Calculated properties

clean Mo(110), surface Mo atom (bonded to 10 Mo, and to N of the adsorbate; 0.1 Å above the adsorbate-free surface's top heavy atom; one of 5 alike) beside the adsorbed product of the step Ti(NMe2)3* → Ti(NMe2)2* + NMe2* (earlier: Ti(NMe2)4 dissociates at its bond to NMe2), coverage 0.89 per nm² by r2SCAN ΔSCF on r2SCAN+rVV10 geometries (remark: its lab check passed, but had no case like this; the product may have lower forms) => Mo 3d5/2 binding energy (referenced to the Fermi level, calibrated to one measured line) 227.78 eV, Mo 3d5/2 core-level shift with respect to the substrate line -0.11 eV, initial-state component of the Mo 3d5/2 binding energy shift with respect to the substrate line -0.01 eV, Mo 3d5/2 core-level shift from the substrate line (final-state part only) -0.10 eV